α-cristobalite SiO2(101) with 4.9 single silanols per nm², C atom (in C10H18HfNO; bonded to 3 H and C; one of 2 alike) of the adsorbed product of the step O-Hf(C5H5)(NMe2)2* + iPrOH → O-Hf(C5H5)(NMe2)(OiPr)* + HNMe2 (earlier: HfCp(NMe2)3 binds at O-H and loses NMe2 as HNMe2), coverage 0.61 per nm²; HSE06 ΔSCF on r2SCAN+rVV10 geometries (remark: its lab check passed, but had no case like this; the product may have lower forms); core-level C 1s binding energy (from the vacuum level of the adsorbate-free surface, calibrated to one measured line) 290.05 eV
second intermediate in the aqueous cleavage of the Si-N bond of Si(NH2)3-N(CH3)SiH3 (a cluster model of SiCN) by F⁻, 3 further explicit waters, etchant at 1 mol/L, associative path; at this point: adduct; ωB97M-V/SMD//B3LYP-D4; Si-N Wiberg bond order (bond to the leaving group) 0.38; intrinsic atomic orbital charge on the central Si 1.75 e; intrinsic atomic orbital charge on the leaving N -0.81 e; Si-F Wiberg bond order (new bond) 0.47